DFT results

| Crystal | Symmetry | System | Theory | Remark | Result |
|---|---|---|---|---|---|
| gas-phase reaction SeMe(tBu) → SeMe + tBu | - | - | r2SCAN-D4//PBE0-D3(BJ) | - | bond dissociation enthalpy (BDE) at 298 K 218.5 kJ/mol |
| vacant O site with NH introduced, near the interface of amorphous Al2O3 on amorphous InGaZnO4 | - | 6.4 Å into the a-InGaZnO4 from interface 1 | HISS | one site in one model; the defect moves or rebonds away from this site; a lower structure may be missing; the passivant doesn't stay bonded at the defect; includes a wider rearrangement of the stack; not checked against measurements | E_pass (N2 and H2 molecular references, < 0 if exothermic) at EF = E_midgap of amorphous InGaZnO4 0.15 eV; passivation energy by reaction with NH3 and release of H2, negative if exothermic, Fermi level at midgap of amorphous InGaZnO4 1.37 eV |
| gallium mononitride (GaN) | - | Ga(N), charge +3, spin 1/2, about Cs symmetry, nucleus: N with 4 Ga at 1.93 to 1.96 Å, 2.91 Å from the atom with the most spin, mean of 2 alike | HSE06 | this charge is never the stable one | PAW-sphere p spin population of the atom 0.065 electrons |
| Si(001)-(2×1):H surface with SB steps of the rebonded type, bare only at the reaction site | - | reaction SiH2Cl2(g) → SiHCl2* + H* (dissociative adsorption) at the two atoms of the upper terrace's last dimer (bare Si and bare Si), cell cross-section 4.73 nm² parallel to the surface | r2SCAN+rVV10 | - | zero-point correction to Ea from the adsorbed state -0.02 eV; ZPE correction to the transition state energy, referenced to the separated reactants -0.01 eV; zero-point energy correction to the adsorption energy before reaction 0.00 eV; ZPE(product) − ZPE(separated reactants) 0.02 eV |
| heavily Sn-doped Si3Ge (P-4m2) with 6.25% substitution on the Ge sublattice (7.5×10²⁰ cm⁻³) | - | periodically doped ordered alloy, neutral impurities, r2SCAN cell parameters from before doping, excluding SOC | TASK on r2SCAN geometries | the same calculation in HSE06 missed its lab check | computed change in Eg with doping (host-like valence edge to host-like conduction edge) -0.038 eV |
| a 6-atom Pt cluster on graphene | - | lowest form found, unreacted with the surface | rev-vdW-DF2 | the same calculation in r2SCAN+rVV10 missed its lab check; the program warned about an electronic state | average binding energy per atom of the supported cluster, free-atom reference (positive = bound) 3.70 eV |
| Mo(NH2)Cl4 adsorbed on Mo/N-terminated β-Mo2N(001) | - | - | optB88-vdW//rev-vdW-DF2 | the same calculation in rev-vdW-DF2 missed its lab check | ΔEf [Mo(s), HCl(g), NH3(g), H2(g) reference] -7.54 eV |
| bare copper(111) | - | reaction Ru(tmm)(CO)3 → Ru(tmm)(CO)2* + CO* (Ru(tmm)(CO)3 = tricarbonyl(trimethylenemethane)ruthenium) at a full inhibitor layer of ethanol (bound by EtOH → C2H5O* + ½ H2; 4.7 per nm²), cell footprint 1.48 nm² | optB88-vdW//r2SCAN+rVV10 | not checked against measurements; the inhibitors move aside, over an unknown barrier | ΔE_rxn (separated reactants → adsorbed products) 0.55 eV |
| α-Si3N4 | P31c | interstitial Cr | r2SCAN | this charge state isn't settled | net atomic charge of Cr from Bader analysis, defect charge state -2 0.06 e |
| amorphous phase of In-Ga-Zn-O with 2:1:2 cation stoichiometry | - | In atom (neighbours O at 2.12, 2.15, 2.17, 2.20 and 2.24 Å; nearest metal Ga at 2.96 Å; 2.19 Å from the defect) at an O vacancy (charge +1; the missing O was bonded to 2 In and 2 Zn; nearest metals Zn at 1.8 Å, Zn at 1.9 Å, In at 2.2 Å, In at 2.6 Å and Ga at 3.3 Å) | HSE06 on r2SCAN geometries | a learned potential made the glass; it may ionize in a larger cell; this form is never the stable one in HSE06 | integrated s spin density within the atom's PAW sphere 0.011 electrons; atomic p spin population (PAW sphere) 0.011 electrons; d spin density integrated over the atom's PAW sphere 0.006 electrons |
| aqueous conversion of [Zr(C3H4O3)(OH)2(H2O)3] (distorted pentagonal bipyramidal, singlet, ligand bound by 1 alcohol O and 1 carboxyl O) to [Zr(C3H5O3)(OH)3(H2O)] (octahedral, singlet, ligand bound by 1 alcohol OH and 1 carboxyl O, protonated at coordinated alcohol O) | - | balanced by liquid water; ligand, in any protonation state: L-lactate | LC-ωPBE-D3(BJ)/SMD//B3LYP-D4 with no outer waters | not checked against measurements | Gibbs energy change under standard-state conditions at 25 °C -20.3 kJ/mol |
| *SiCl3N(CH3)2 → *N(CH3)2 + *SiCl3 on the Si-terminated (111) facet of CoSi2 | - | - | RPBE//rev-vdW-DF2 | only an estimate, as no saddle converged | ETS relative to the gas-phase reactant 2.04 eV |